DFT-r2SCAN gives tetragonal SnMoHf (#107) (remark: metallic, and in good metals electrons carry most of the heat) a bulk over shear modulus of 1.82, a longitudinal sound speed of 4.89 km/s, a transverse sound speed of 2.76 km/s, a mean sound speed of 3.07 km/s, a Debye temperature of 341 K and a minimum lattice thermal conductivity of 0.81 W/(m K).
DFT-HSE06 gives tetragonal PtK3H5 (#127) a theoretical band gap of 4.2 eV.
DFT-r2SCAN predicts that orthorhombic AgBa (#62) has a mean Bader basin volume (Ba) of 34.0 Å³ and a mean Bader basin volume (Ag) of 38.2 Å³.
DFT-r2SCAN predicts that tetragonal ZnFeZr2 (#123) has an interband ε2 (0.5 eV) of 35, an interband ε2 (0.75 eV) of 35, an interband ε2 (1 eV) of 31, an interband ε2 (1.25 eV) of 23, an interband ε2 (1.5 eV) of 24 and an interband ε2 (2 eV) of 19.
DFT-r2SCAN gives Mg3CoRh2Sn3 (P-62m) a magnetic moment of 0.1 μB per atom.
r2SCAN+rVV10 predicts that monoclinic USc2K3Se6 (#12) has an electrons per atom (filled shells, K 3p) of 6.0, a band centre from the valence band top (filled shells, K 3p) of -15.00 eV, an electrons per atom (filled shells, Sc 3d) of 1.6, an electrons per atom (filled shells, U 6d) of 2.0, an electrons per atom (filled shells, U 5f) of 3.2 and a band centre from the valence band top (filled shells, U 5f) of -0.23 eV.
DFT-r2SCAN gives tetragonal Zn4PdY5 (#123) a mean Bader basin volume (Y) of 17.2 Å³, a mean Bader basin volume (Pd) of 28.7 Å³ and a mean Bader basin volume (Zn) of 27.3 Å³.
DFT-r2SCAN gives monoclinic GaRh2P (#14) a unscreened plasma energy of free electrons of 3.67 eV, a least unscreened plasma energy over polarisations of 2.63 eV, a lowest plasmon of 20.34 eV, a sunlight absorbed by an opaque piece of 49 %, a daylight through a 10 nm film of 26 % and a width of hyperbolic range of 0.00 eV.
r2SCAN+rVV10 gives monoclinic CsAsCl4 (#4) an electron density of states mass of 6.9 m_e, an effective density of conduction states at 300 K of 4.5e+20 per cm³, a distance to the next conduction band of 0.00 eV, a hole mass of 3.6 m_e, a hole density of states mass of 8.9 m_e and an effective density of valence states at 300 K of 6.6e+20 per cm³.
r2SCAN+rVV10 gives rhombohedral Pb2TlKCl6 (#146) a nearest neighbours (Pb–Cl) of 2.82 Å, a nearest neighbours (K–Cl) of 3.10 Å and a nearest neighbours (Tl–Cl) of 3.18 Å.
DFT-r2SCAN predicts that NbRu3P2 (Pmc21) has a permittivity at 633 nm (ε1) of 12 and a permittivity at 633 nm (ε2) of 32.
DFT-r2SCAN gives monoclinic ScPd2F8 (#12) an elastic constant (C46) of 1.4 GPa.